r2SCAN+rVV10 run on O-deficient, Ni-doped monoclinic Hf0.5Zr0.5O2 (P21/c), 9.38% of cation sites holding Ni and 4.69% of O sites empty for charge neutrality, 0 GPa, Zr15Hf14Ni3O61 quasirandom supercell, single configuration (remark: not checked against measurements) finished: shortest lattice parameter of the pseudocubic cell = 5.125 Å, bpc (apc ≤ bpc ≤ cpc) = 5.161 Å, longest cell edge in the pseudocubic setting = 5.294 Å
B3LYP-D4/C-PCM run on fourth transition state in the aqueous cleavage of the Ge-O bond of GeCl3-OGeH3 (a cluster model of GeO2) by HF2⁻, 3 further explicit waters, etchant at 1 mol/L, associative path; at this point: Ge-O breaks finished: length of the Ge–O bond to the leaving group = 3.051 Å, magnitude of the unstable-mode frequency = 42 cm⁻¹